Computed values

According to r2SCAN+rVV10, antipolar o-Hf0.5Zr0.5O2 (Pbca) with 3.12% of cation sites occupied by Ca and 3.12% by W (zero external stress, random alloy modelled by one Hf15Zr15CaWO64 SQS) has an effective coordination number of calcium of 6.8, an average length of bonds to Ca of 2.301 Å, an effective coordination number of hafnium of 6.8, an average length of bonds to Hf of 2.134 Å, an effective coordination number of zirconium of 6.7 and an average length of bonds to Zr of 2.144 Å.